r2SCAN+rVV10 predicts that Fe_2 on Si(111):CH3, one CH3 per outermost Si atom (most favorable stacked or standing-up configuration) (remark: an atom lies within the surface; the lowest form lies wholly beneath the top layer) has a shortest Fe-Fe distance within the cluster of 2.37 Å, a shortest distance to a surface H atom of 2.21 Å, a net Hirshfeld spin moment on the cluster of 3.9 μB and an adhesion energy against the free cluster frozen in this shape (positive if bound) of 3.54 eV. r2SCAN+rVV10 predicts that Fe_4/TiO2(110) (rutile, clean surface) (most favorable lying-down configuration) (remark: depends on the slab's thickness) has a shortest Fe-Fe distance within the cluster of 2.44 Å, a shortest distance to a surface O atom of 1.98 Å, a net Bader charge on the cluster of 2.16 e, a net Hirshfeld spin moment on the cluster of 12.2 μB and an adhesion energy against the free cluster frozen in this shape (positive if bound) of 6.80 eV. r2SCAN+rVV10 gives a 6-atom Fe cluster on monolayer 1T-PtSe2 (lowest flat-lying form) (remark: the flat form may be barely stable, or a saddle; the flat form isn't level) a shortest Fe-Fe distance within the cluster of 2.35 Å, a shortest distance to a surface Se atom of 2.42 Å, a net Bader charge on the cluster of 1.96 e, a net Hirshfeld spin moment on the cluster of 19.2 μB and an adhesion energy against the free cluster frozen in this shape (positive if bound) of 6.35 eV. r2SCAN+rVV10 predicts that Fe4 cluster adsorbed on clean TiC(100) (most favorable stacked or standing-up configuration) has a shortest Fe-Fe distance within the cluster of 2.35 Å, a shortest distance to a surface C atom of 1.87 Å, a net Bader charge on the cluster of 0.72 e, a net Hirshfeld spin moment on the cluster of 11.5 μB and an adhesion energy against the free cluster frozen in this shape (positive if bound) of 6.59 eV.